{"formula": "PbSiGe2", "sg": "Amm2", "case": "-1.6% uniaxial strain along [100]", "xc": "PBEsol", "computed band gap [eV]": 0.00}